Computed values

With ωB97M-V//r²SCAN+rVV10, we obtain for PH₃ on chlorinated α-Al₂O₃(0001) exposing 5.1 terminal Cl and 5.1 bridging OH per 100 Å² (associative (non-dissociative) adsorption at 0.73 nm⁻²) (remark: not checked against measurements) an adsorption energy, defined as E(adsorbate/surface) − E(surface) − E(free adsorbate) of -0.42 eV.
Calculations on adsorption system of MoCl₅ on hydroxylated Y₂O₃(111) (bixbyite), 3.1 bridging OH nm^-2 (associative (non-dissociative) adsorption at 0.52 nm⁻²) with r²SCAN+rVV10 (remark: not checked against measurements; at best metastable, as a reacted form is lower in r2SCAN+rVV10; a bond of the surface opens) yield an adsorption energy, defined as E(adsorbate/surface) − E(surface) − E(free adsorbate) of -3.99 eV.
With HSE06-D3//r²SCAN+rVV10, we obtain for Cl2 adsorbed on fluorinated rutile SnO2(110), with 4.7 terminal F and 4.7 bridging F per nm² (coverage 0.78 per nm², intact) (remark: not checked against measurements; the gap nearly closes, so it's sensitive to the cell and method; depends on the slab's thickness) an adsorption energy, defined as E(adsorbate/surface) − E(surface) − E(free adsorbate) of -0.34 eV.
Calculations on ClF₃ on hydroxylated β-Ga₂O₃(010) with 5.8 μ1-OH and 5.8 bridging OH per nm² (associative (non-dissociative) adsorption at 0.73 nm⁻²) with r²SCAN+rVV10 (remark: not checked against measurements; partly dissociated, with a bond stretched by over 18%; at best metastable, as a reacted form is lower in r2SCAN+rVV10) yield an adsorption energy, defined as E(adsorbate/surface) − E(surface) − E(free adsorbate) of -1.27 eV.
With r²SCAN+rVV10//rev-vdW-DF2, we obtain for SiCl4 adsorbed on Si-terminated CoSi2(111) precovered with 2.7 Me-amd per nm² (1.49 nm² cell, Me-amd: N,N'-dimethylacetamidinate) (remark: the same calculation in rev-vdW-DF2 missed its lab check on clean surfaces; the layer has a lower arrangement that the search missed) an energy of adsorption (negative = exothermic) of -0.60 eV.
Calculations on adsorbed Al(CH₃)₃ on Rh(211) with preadsorbed Al at 5.6 atoms/nm² (1.07 nm² surface supercell) with RPBE//rev-vdW-DF2 (remark: the same calculation in rev-vdW-DF2 missed its lab check on clean surfaces; a pose with a barely broken bond is lower; an adsorbed state may be short-lived; it may split as it lands) yield an energy of adsorption (negative = exothermic) of -0.21 eV and a change in adsorption energy relative to the clean surface (positive = weaker binding) of 0.56 eV.
Calculations on Al(iPr-amd)(CH3)2 adsorbed on Al/Cu-terminated η2-CuAl(001) (axes b < c < a) (iPr-amd: N,N'-diisopropylacetamidinate) with rev-vdW-DF2 (remark: this method missed its lab check) yield an energy of adsorption (negative = exothermic) of -1.24 eV and an energy of formation from Al(s), CH₄(g), NH₃(g) and H₂(g) of 5.43 eV.
With HSE06-D3//r²SCAN+rVV10, we obtain for CO2 adsorbed on Si(100)-(2×1), with one NH2 and one H on each dimer, and every NH2 on the same side of the row (coverage 0.85 per nm², intact) (remark: not checked against measurements; at best metastable, as a reacted form is lower in r2SCAN+rVV10) an adsorption energy, defined as E(adsorbate/surface) − E(surface) − E(free adsorbate) of -0.25 eV.
Calculations on CHF3 adsorbed on fluorinated anatase TiO2(101), with 5.2 terminal F and 5.2 bridging F per nm² (coverage 0.86 per nm², intact) with r²SCAN+rVV10 (remark: not checked against measurements) yield an adsorption energy, defined as E(adsorbate/surface) − E(surface) − E(free adsorbate) of -0.26 eV.
With rev-vdW-DF2//r²SCAN+rVV10, we obtain for CO adsorbed on the α-quartz SiO₂(0001) surface bearing 9.7 F atoms per nm² (associative (non-dissociative) adsorption at 0.70 nm⁻²) (remark: not checked against measurements) an adsorption energy, defined as E(adsorbate/surface) − E(surface) − E(free adsorbate) of -0.11 eV.
With r²SCAN+rVV10//rev-vdW-DF2, we obtain for MoO2(acac)2 adsorbed on Mo(321) precovered with 7.8 H per nm² (1.67 nm² cell, acac: acetylacetonate) (remark: the same calculation in rev-vdW-DF2 missed its lab check on clean surfaces) an energy of adsorption (negative = exothermic) of -7.16 eV.
With HSE06-D3//r²SCAN+rVV10, we obtain for BCl₃/Cl-covered GaN(0001), 3 Cl per 4 top Ga (associative (non-dissociative) adsorption at 0.95 nm⁻²) (remark: not checked against measurements; distant slab atoms move, so it may depend on the cell's size; the slab has an unscreened polarization field) an adsorption energy, defined as E(adsorbate/surface) − E(surface) − E(free adsorbate) of -0.38 eV.
With ωB97M-V//r²SCAN+rVV10, we obtain for CF2 adsorbed on GaAs(100)-(2×2), ending in As dimers with one H each (coverage 0.78 per nm², intact) (remark: not checked against measurements; at best metastable, as a reacted form is lower in r2SCAN+rVV10; a bond of the surface opens) an adsorption energy, defined as E(adsorbate/surface) − E(surface) − E(free adsorbate) of -1.20 eV.
With r²SCAN+rVV10, we obtain for SiMe3F adsorbed on bare monoclinic ZrO2(-111) (associative (non-dissociative) adsorption at 0.75 nm⁻²) (remark: not checked against measurements; at best metastable, as a reacted form is lower in r2SCAN+rVV10) an adsorption energy, defined as E(adsorbate/surface) − E(surface) − E(free adsorbate) of -1.05 eV.
Calculations on Cu(Me-amd) adsorbed on Al-terminated θ-CuAl2(001) precovered with 2.2 Me-amd per nm² (1.83 nm² cell, Me-amd: N,N'-dimethylacetamidinate) with optB88-vdW//rev-vdW-DF2 (remark: the same calculation in rev-vdW-DF2 missed its lab check on clean surfaces; the surface itself rearranges; it may split as it lands; the layer has a lower arrangement that the search missed) yield an energy of adsorption (negative = exothermic) of -4.40 eV.
Calculations on AlH2(dmap) adsorbed on Al-terminated NiAl(100) (dmap: 1-dimethylamino-2-propoxide) with optB88-vdW//rev-vdW-DF2 (remark: the same calculation in rev-vdW-DF2 missed its lab check) yield an energy of adsorption (negative = exothermic) of -3.29 eV and a reaction energy of formation from solid aluminum and the gases CH₄, H₂O, NH₃ and H₂ of 0.17 eV.
With ωB97M-V//r²SCAN+rVV10, we obtain for MeOH adsorbed on bare amorphous HfO2 (coverage 0.84 per nm², intact) (remark: not checked against measurements; one small patch, and a learned potential made the glass; at best metastable, as a reacted form is lower in r2SCAN+rVV10) an adsorption energy, defined as E(adsorbate/surface) − E(surface) − E(free adsorbate) of -1.85 eV.
Calculations on SiH3Cl adsorbed on Si-terminated MnP-type RhSi(011) (axes b < a < c) precovered with 4.4 CH2CHCH2 per nm² (1.58 nm² surface supercell) with optB88-vdW//rev-vdW-DF2 (remark: the same calculation in rev-vdW-DF2 missed its lab check on clean surfaces; an adsorbed state may be short-lived) yield an energy of adsorption (negative = exothermic) of -0.43 eV.
Calculations on atomic Br on tetragonal-phase WSi₂(112), Si termination, precovered by 6.4 Br per nm² (1.24 nm² surface supercell) with rev-vdW-DF2 (remark: this method missed its lab check on clean surfaces; the surface itself rearranges; the layer rearranges into a higher form than its reference, and a lower one may exist; the layer has a lower arrangement that the search missed) yield an energy of adsorption (negative = exothermic) of -2.64 eV and a change in adsorption energy relative to the clean surface (positive = weaker binding) of 0.64 eV.
Calculations on AlCl₃(ads) on (Al,Ir)-terminated IrAl(110) with preadsorbed Al (3.9 nm⁻²) (1.02 nm² surface supercell) with optB88-vdW//rev-vdW-DF2 (remark: the same calculation in rev-vdW-DF2 missed its lab check on clean surfaces; it may split as it lands) yield an energy of adsorption (negative = exothermic) of -2.19 eV and a change in adsorption energy relative to the clean surface (positive = weaker binding) of -0.11 eV.
With rev-vdW-DF2, we obtain for BHF2 adsorbed on Pt(111) (remark: this method missed its lab check; some starts fell apart, so it may be short-lived) an energy of adsorption (negative = exothermic) of -0.10 eV and an energy of formation from HF(g), BH₃(g) and H₂(g) of -3.05 eV.
Calculations on hexafluorobutadiene adsorbed on hydroxylated bixbyite In2O3(111), with 3.4 bridging OH per nm² (associative (non-dissociative) adsorption at 0.56 nm⁻²) with r²SCAN+rVV10 (remark: not checked against measurements; electrons probably enter the slab's conduction band, so it's sensitive to the cell and method; a lower structure may have been missed; a bond of the surface opens) yield an adsorption energy, defined as E(adsorbate/surface) − E(surface) − E(free adsorbate) of -2.33 eV.
With r²SCAN+rVV10//rev-vdW-DF2, we obtain for Ni(CO)₄ adsorbed on Ni-terminated δ-Ni₂Si(100) (axes b < a < c) precovered with 4.8 I per nm² (1.05 nm² surface supercell) (remark: the same calculation in rev-vdW-DF2 missed its lab check on clean surfaces; the layer rearranges into a higher form than its reference, and a lower one may exist; it may split as it lands) an energy of adsorption (negative = exothermic) of -2.41 eV.
Calculations on Ni(EtCp)2 adsorbed on Ni/Si-terminated NiSi(111) precovered with 1.3 (EtCp) per nm² (1.54 nm² surface supercell) with RPBE//rev-vdW-DF2 (remark: the same calculation in rev-vdW-DF2 missed its lab check on clean surfaces) yield an energy of adsorption (negative = exothermic) of -0.23 eV and a change in adsorption energy relative to the clean surface (positive = weaker binding) of 0.36 eV.
Calculations on Cu(100) with adsorbed Si₂Cl₆ and no other surface species or termination layer (associative (non-dissociative) adsorption at 0.99 nm⁻²) with vdW-DF2 (remark: the same calculation in r2SCAN+rVV10 missed its lab check; at best metastable, as a reacted form is lower in r2SCAN+rVV10) yield an adsorption energy, defined as E(adsorbate/surface) − E(surface) − E(free adsorbate) of -0.48 eV.
With ωB97M-V//r²SCAN+rVV10, we obtain for acetic acid adsorbed on a free monolayer of MoSe2 (associative (non-dissociative) adsorption at 0.66 nm⁻²) (remark: not checked against measurements) an adsorption energy, defined as E(adsorbate/surface) − E(surface) − E(free adsorbate) of -0.35 eV.
Calculations on W(CO)6 adsorbed on Ge(100)-(2×1), with one OH and one H on each dimer, and every OH on the same side of the row (coverage 0.78 per nm², intact) with HSE06-D3//r²SCAN+rVV10 (remark: not checked against measurements) yield an adsorption energy, defined as E(adsorbate/surface) − E(surface) − E(free adsorbate) of -0.67 eV.
Calculations on CH₃CH(CH₃)OH on Ir(111) in the presence of preadsorbed EtCp (1.9 ligands/nm²) (1.61 nm² surface supercell) with r²SCAN+rVV10//rev-vdW-DF2 (remark: the same calculation in rev-vdW-DF2 missed its lab check on clean surfaces) yield an energy of adsorption (negative = exothermic) of -0.86 eV.
With vdW-DF2, we obtain for EtSH adsorbed on bare WC(0001), ending in W (associative (non-dissociative) adsorption at 1.14 nm⁻²) (remark: the same calculation in r2SCAN+rVV10 missed its lab check; at best metastable, as a reacted form is lower in r2SCAN+rVV10) an adsorption energy, defined as E(adsorbate/surface) − E(surface) − E(free adsorbate) of -0.96 eV.
With ωB97M-V//r²SCAN+rVV10, we obtain for CoCp(CO)2 adsorbed on bare MgO(100) (coverage 0.71 per nm², intact) (remark: not checked against measurements) an adsorption energy, defined as E(adsorbate/surface) − E(surface) − E(free adsorbate) of -0.76 eV.
Calculations on SiH₄ adsorbed on the I-precovered Si-terminated C54-TiSi₂(111) surface (5.9 I/nm²) (1.36 nm² surface supercell) with rev-vdW-DF2 (remark: this method missed its lab check on clean surfaces; the layer has a lower arrangement that the search missed) yield an energy of adsorption (negative = exothermic) of -0.26 eV.
Calculations on the CH₄ adsorbate on the Al/Ru-terminated RuAl(110) facet with optB88-vdW//rev-vdW-DF2 (remark: the same calculation in rev-vdW-DF2 missed its lab check) yield an energy of adsorption (negative = exothermic) of -0.22 eV.